With HLE17, we obtain for a neutral V<sub>Se</sub> center (next to 2 Hg and 2 Zn) in HgZn<sub>5</sub>Se<sub>3</sub>Te<sub>3</sub> (space group Cm) (supercell size: 36 atoms) a calculated largest spacing between adjacent energy levels near the Fermi level of 1.376 eV and a calculated HOMO-LUMO gap of 1.376 eV.

Calculations on a Bi<sub>Zn</sub> center (site 1 of 5) in MgZn<sub>5</sub>SeTe<sub>5</sub> (space group P1) (1/10 substitution) with LAK yield a calculated largest spacing between adjacent energy levels near the Fermi level of 1.174 eV and a calculated HOMO-LUMO gap of 0.000 eV.

Calculations on a neutral V<sub>Bi</sub> center in SrBi<sub>2</sub>O<sub>6</sub> (space group P6<sub>3</sub>/mcm) (supercell size: 36 atoms) with HSE yield a calculated largest spacing between adjacent energy levels near the Fermi level of 1.016 eV, a calculated HOMO-LUMO gap of 1.016 eV, a net spin magnetic moment per cell of 5 μ_B and a maximum local spin moment of 0.792 μ_B. Experiment gives undoped SrBi2O6 (P-31m) an optical gap of 1.93 eV (diffuse reflectance).

Calculations on Ge substituting for Al in Ca3Al3Si2TaO14 (space group P321) (1 in 9) with RS-DDH yield a calculated largest spacing between adjacent energy levels near the Fermi level of 4.039 eV, a calculated HOMO-LUMO gap of 2.831 eV, a net spin magnetic moment per cell of 1 μ_B and a maximum local spin moment of 0.326 μ_B.